Calculated properties

Formula & Space group & Case & Functional & Result \\
\hline
8H-SiC & P63mc & -0.8% biaxial strain in the (10-10) plane & PBEsol & energy relative to the unstrained cell 2.422 meV/atom; mean in-plane stress, positive in tension -4.500 GPa \\
ordered Ga0.5Al0.5As0.5Sb0.5 & No. 156 & - & AM05 & computed smallest direct gap 0.373 eV \\
AlB2N3 & No. 42 & at 2 GPa & r2SCAN+rVV10 & computed smallest direct gap 4.070 eV \\
B1 indium monoselenide & - & - & PBE & volume 26.2 Å³/atom \\